DFT results

PET-OMAD-S (machine-learned potential) predicts that a (1 0 0) slab of GeSi3 (P2/m, monoclinic) (12.8 Å film, hydrogen-capped) has a surface energy referenced to the bulk and molecular H2 of 0.183 J m-2.

PET-OMAD-S (machine-learned potential) gives a (1 1 0) slab of SiSn (F-43m, cubic) (10.6 Å film, hydrogen-capped) a surface energy referenced to the bulk and molecular H2 of 0.305 J m-2.

rVV10 predicts that a (0 1 0) slab of GeSi (Pmm2, orthorhombic) (13.9 Å film, hydrogen-capped) (remark: doubtful: it includes the strain energy of another functional's geometry) has a surface energy referenced to the bulk and molecular H2 of 0.381 J m-2.

PBEsol predicts that a (10-10) slab of hexagonal diamond elemental silicon (13.3 Å film, hydrogen-capped) has a surface energy referenced to the bulk and molecular H2 of 0.195 J m-2.

r2SCAN predicts that a (1 1 0) slab of 3C-carborundum (F-43m, cubic) (7.7 Å film, hydrogen-capped) (remark: doubtful: it includes the strain energy of another functional's geometry) has a surface energy referenced to the bulk and molecular H2 of -0.031 J m-2.

r2SCAN predicts that a (0 1 0) slab of Si3Sn (Fmm2, orthorhombic) (14.5 Å film, hydrogen-capped) has a surface energy referenced to the bulk and molecular H2 of 0.320 J m-2.

PET-OMat-S (machine-learned potential) gives the (001) surface of diamond-cubic Ge (Fd-3m) (8.6 Å film, hydrogen-capped) a surface energy referenced to the bulk and molecular H2 of 0.475 J m-2.

RPBE predicts that the (110) surface of C (Fd-3m) (8.8 Å film, hydrogen-capped) has a surface energy referenced to the bulk and molecular H2 of -0.731 J m-2.